Computed values

crystal	space group	system	functional	remark	transverse orbital magnetoresistance Δρ/ρ (averaged over three axes, with field times mean free path at 100 T nm) [%]	transverse orbital magnetoresistance Δρ/ρ (averaged over three axes, with field times mean free path at 1000 T nm) [%]	longitudinal orbital magnetoresistance Δρ/ρ (averaged over three axes, with field times mean free path at 100 T nm) [%]	longitudinal orbital magnetoresistance Δρ/ρ (averaged over three axes, with field times mean free path at 1000 T nm) [%]
TiRhSi	Pnma, orthorhombic	r²SCAN geometry, b < a < c setting	r²SCAN + spin-orbit coupling + Boltzmann transport with a constant mean free path	not checked against measurements	1.8	43	0.63	14
Ti3O	P-31c, trigonal	r2SCAN-relaxed structure	HSE06 + Boltzmann transport with a constant mean free path	not checked against measurements	2.3	58	0.78	15
SrNi4Sn2	I4/mcm, tetragonal	r2SCAN-relaxed structure	LAK + Boltzmann transport with a constant mean free path	not checked against measurements	3.4	56	1.7	26
Mg2Ir5B2As	P4/mbm, tetragonal	r2SCAN-relaxed structure	r²SCAN + spin-orbit coupling + Boltzmann transport with a constant mean free path	not checked against measurements	5.4	130	2.0	24